Computed values

According to DFT-r2SCAN, an O atom (bonded to 3 Ga; 3.66 Å from the defect) (the lower in coupling of 2 such) at interstitial H (charge -1; as a hydroxyl; nearest metals Ga at 2.4 Å, Ga at 2.4 Å, Ga at 2.5 Å, Ga at 2.7 Å and In at 2.9 Å) in a-InGaO (In:Ga = 1:2) (remark: such values missed their lab check; a learned potential made the glass; metals trap two of the electrons, and in HSE06 such forms are almost never as stable as charge +1; includes a lasting rearrangement of the glass) has a C_Q (e²qQ/h) of ¹⁷O of 4.90 MHz and an asymmetry parameter η of the electric field gradient tensor of 0.85.

At the r2SCAN on HSE06 geometries level, a N–Cu defect pair (N_O–Cu_Zn) in ZnO (charge +3, spin 1/2, about Cs symmetry, nucleus: O with 4 Zn at 1.91 to 2.10 Å, 4.01 Å from the atom with the most spin) (remark: may be spin-contaminated; in a test radical the isotropic part was over 25% off the all-electron value) shows a ¹⁷O Fermi contact term of 5.17 MHz and a uniaxial hyperfine constant b of the oxygen-17 nucleus (A∥ = a + 2b) of 1.42 MHz.

According to optB88-vdW on rev-vdW-DF2 geometries, an ordered monolayer of the phosphonic acid C4H11O3P (R-PO(OH)2 → RPO3* + H2, R = butyl) on pristine Rh(111) (molecular coverage 4.6 nm⁻², 2 per periodic cell) (remark: not checked against measurements; noisy by about 0.05 eV) has a bare-surface work function Φ0 of 5.46 eV.

According to HSE06 on r2SCAN geometries, an O atom (bonded to 3 In; 3.00 Å from the defect) at an O vacancy holding one H (charge -1; as H on metal; the missing O was bonded to 3 In; nearest metals In at 1.8 Å, In at 2.1 Å, In at 2.4 Å, In at 3.4 Å and In at 3.6 Å) in amorphous In-Zn oxide (In:Zn = 5:1) (remark: such values missed their lab check; a learned potential made the glass; it may ionize in a larger cell; metals trap two of the electrons, and in HSE06 such forms are almost never as stable as charge +1) has a C_Q (e²qQ/h) of ¹⁷O of 5.14 MHz.

According to DFT-HSE06, HfO2:(Al,W) in the polar Pca2₁ phase, on 6.25% and 3.12% of cation sites respectively (zero stress, one Hf29Al2WO64 special quasirandom structure (SQS)) (remark: not checked against measurements) has a computed band gap Eg (counting any defect levels) of 4.21 eV.

According to transition-state theory on r2SCAN+rVV10, the reaction Si-C + HBr → Si-Br + H-C of one molecule with one Si-C bond in a-SiOCN containing 11 at.% H (Si40O40N18C10H14 cell) (a 1.98-Å bond chosen so that both the transition state and the product are low in energy, with 2 O, 1 N and 1 C on the attacked Si and 2 H and 2 Si on the leaving C at 97°, 109° and 140° to the bond) (remark: not checked against measurements; the glass is a bond-switching model; no tunnelling or back reaction) has a log₁₀ A (pre-exponential factor A in s⁻¹, with zero-point correction, 900 °C) of 12.6.

At the rev-vdW-DF2 level, the band of the Hf-O stretch of OH bonded to Hf (one mode per cell) at the reacting site before the step O-H* + O-MoO2Cl* → (O)2MoO2* + HCl (earlier: MoO2Cl2 binds at O-H and loses Cl as HCl) on hydroxylated monoclinic HfO2(-111) with terminal and bridging OH densities of 2.3 and 2.3 nm⁻² respectively (in-plane cell area of 1.3 nm²) (remark: not checked against measurements; other bonds also changed, which the equation doesn't show) shows an infrared intensity per cell for polarization perpendicular to the surface of 1.5 km/mol.

At the r2SCAN-D4/SMD//B3LYP-D4 level, the aqueous oxidation of the Si-H bond of Si-H on the dimer of a nine-atom cage cut from Si(100) and capped with H (a cluster model of silicon) by H2O2 with F⁻ (nonconcerted oxidation, 3 additional explicit H₂O, 1 M preformed etchant complex) (remark: this method missed its lab check; the change with temperature is unreliable) shows a base-10 logarithm of the per-bond Eyring rate in s⁻¹ at 80 °C and a pre-associated etchant concentration of 1 mol L⁻¹ of -0.4.

According to DFT-PBEsol, the band of the C-H stretch of CH3 bonded to Mo and Si (the highest in wavenumber of 3 such; 2 modes per cell) at the reacting site before the step F* + SiMe3* → SiMe3F (earlier: SiMe3F dissociates at its bond to F) on bare Mo(110) surface (in-plane cell area of 1.1 nm²) has an average length of the stretching bonds of 1.103 Å.

According to HSE06-D3(BJ)//r2SCAN+rVV10, the etch step *SbH2 + *SbH → *Sb + SbH3(g) (SbH3 forming from SbH2 and a neighbouring SbH; once the site has reacted with 3 HBr) on clean GaSb(110) surface (simulation cell of 1.58 nm²) (remark: its k-points omit Γ, so the gap may be too wide; the initial surface may have a lower form) has a computed HOMO–LUMO gap of the thin slab before the step, including surface states of 1.64 eV, an energy of the highest occupied state of the initial slab, referenced to vacuum of -5.73 eV and a vacuum-aligned LUMO level of the starting slab of -4.09 eV.

According to optB86b-vdW on r2SCAN geometries, solute Ta atoms in IrSi (Pnma, No. 62) (chemical-potential range limited by precipitation of the pure elements or by vacancies forming spontaneously, without other compounds as competing phases) (remark: the same calculation in r2SCAN missed its lab check; this route is in doubt) has an equilibrium Ea for Ir-vacancy-assisted diffusion from the ground-state site, Ir-rich of 5.45 eV and an activation energy for Ir-vacancy-mediated diffusion at equilibrium under Si-rich conditions, referenced to the most stable site of 3.28 eV.

At the r2SCAN+rVV10 level, polar o-ZrO2 co-doped with cation-site V (6.25%) and anion-site N (3.12%) (zero stress, one Zr30V2O62N2 special quasirandom structure (SQS)) shows a tr(ε^S)/3 (static, relative) of 26.9, a κ along the long axis a (static, fixed strain) of 22.1, a static relative permittivity εr along the b axis at constant strain of 28.5 and an ε33^S (static, polar axis c) of 30.1.

At the DFT-r2SCAN level, Cd at the Zr position (Cd_Zr) in ordered Hf0.5Zr0.5O2 (P21, No. 4) (alloy with an ordered atomic arrangement) shows a number of unpaired electrons in the 0 charge state of 0.0, a number of unpaired electrons in the -1 charge state of 1, a number of unpaired electrons in the -2 charge state of 0.0 and a local magnetic moment on the Cd atom in charge state -1, within its PAW sphere of 0.07 μB.

According to ωB97X-D3(BJ), the Ta(CH3O)5···HCOOH precursor complex on the gas-phase protolysis pathway to Ta(CH3O)4(HCOO) + CH3OH (2S+1 = 1) has a molar entropy at 298 K and 1 bar referenced to the isolated reactants of -161.3 J/(mol K) and a total Hirshfeld charge of the reactant 1 fragment of 0.10 e.

At the RPBE level, interfacial diffusion of Si at the Rh(111)/α-Al2O3(0001) coincidence interface with Al termination (surface cell ratio 3:1, misorientation 30°, ε1 = -2.2% and ε2 = -2.2% in Al2O3) (remark: the same calculation in r2SCAN missed its lab check; an idealized interface; the cell's two interfaces act on each other across the thin layer) shows a ΔE_seg (reference: most stable solute site in bulk Rh, negative = segregation favored) of -0.47 eV.

According to r2SCAN on HSE06 geometries, a Sb–S defect pair (Sb_Si–S_Si) in Si (charge 0, spin 1/2, about C3v symmetry, nucleus: Sb with 3 Si at 2.54 Å, part of the defect, 3.87 Å from the atom with the most spin) (remark: the cell is far too small for this state; rough, as it's sensitive to the k-mesh; the isotropic part lacks core polarization; in a test radical the isotropic part was over 25% off the all-electron value) has an A_iso(¹²¹Sb) of 294 MHz and an axial component (A∥ − A_iso)/2 of the antimony-121 hyperfine tensor of 1.92 MHz.

At the PBE0-D3(BJ)/SMD//B3LYP-D4 level, acidic Hf–O hydrolysis (cluster: Hf(OH)3-OHf(OH)3, model for: HfO2, etchant: aq. H3O⁺) (4 extra explicit H2O, [etchant] = 1 M, hydrolysis pathway) (remark: this method missed its lab check; the metal has fewer neighbors than in many solids, so may react far more easily than its film; the metal may hold too few waters; ωB97M-V's barriers on metals are below measured ones; forms with a further bridge, which can be much lower, were left out) shows a Gibbs free energy of activation ΔG‡ at 25 °C for the greatest climb from the reactants or any previously reached minimum of 52.7 kJ mol⁻¹ and a common logarithm of the transition-state theory (TST) rate per bond per second in 1 molar etchant at 25 °C of 3.6.

At the r2SCAN molecular dynamics level, one impact of a neutral 50 eV Ar atom on reconstructed β-Si3N4(0001) without any termination (55° from the surface normal, b = 0.82 Å from N (0.5 Å below top) and b = 1.53 Å from Si (1.9 Å below top), T_slab = 0 K, depth below the uppermost host atom, negative above) (remark: one trajectory, not a mean) shows a potential energy change at 25.9 fs of 1.46 eV, a potential energy change at 30.2 fs of 5.89 eV, a potential energy change at 42.1 fs of 25.69 eV, a potential energy change at 43.4 fs of 26.63 eV, a potential energy change at 56.7 fs of 22.61 eV and a potential energy change at 87.2 fs of 27.87 eV.

According to ωB97X-D3(BJ), the reactant complex of the gas-phase protolysis Ta(NH2)2F3 + NH3 → Ta(NH2)3F2 + HF (singlet) has a molar entropy at 298 K and 1 bar referenced to the isolated reactants of -138.5 J/(mol K) and a total Hirshfeld charge of the reactant 1 fragment of -0.26 e.

According to r2SCAN on PBEsol geometries, randomly placed interstitial C atoms in CoAl (Pm-3m) (6.1 per 100 lattice sites, begun with parallel moments) (remark: not fully relaxed; this functional tends to overestimate metals' moments) has an average local moment magnitude of 0.26 μB and a maximum magnitude of the on-site magnetic moment of 1.08 μB.

At the HISS level, an Al2=O• dangling bond near the a-Al2O3/1L MoS2 interface (1.6 Å into the amorphous Al2O3 from interface 1, total charge 0, reaction: O-H + H′2 → O-H′ + HH′) (remark: one path at one site in one model; an end point may not be fully relaxed; the path dips below its start; not checked against measurements) shows a forward reaction barrier of 1.67 eV and a reaction energy (negative = exothermic) of 0.00 eV.

According to DFT-r2SCAN, a Zn atom (bonded to 4 O at 1.90 to 2.02 Å) in a-InZnO (In:Zn = 1:1) (defect-free quenched configuration #7) (remark: such values missed their lab check; a learned potential made the glass) has a ⁶⁷Zn quadrupolar coupling constant C_Q of 14.5 MHz and an asymmetry parameter η of the electric field gradient tensor of 0.71.

According to rev-vdW-DF2, the reaction Si2Cl6* → 2 SiCl3* on Ni-terminated δ-Ni2Si(100) (axes b < a < c) precovered with 13.4 Si per nm² (in-plane cell area 1.05 nm²) (remark: this method missed its lab check on clean surfaces' barriers; a lower path, on which other bonds change too, may exist; only an estimate, as no saddle converged; it binds differently on the clean surface; the clean surface's value is doubtful) has a transition-state destabilisation relative to the clean surface, both energies referenced to the gas (positive = less stable) of 0.92 eV.

At the DFT-PBEsol level, randomly placed Zr atoms on Cu sites in Cu (Fm-3m) (2.9 per 100 lattice sites) shows a smallest nearest-neighbour separation between zirconium atoms of 2.82 Å, a minimum Zr–Cu nearest-neighbor distance of 2.52 Å and a smallest nearest-neighbour separation between copper atoms of 2.41 Å.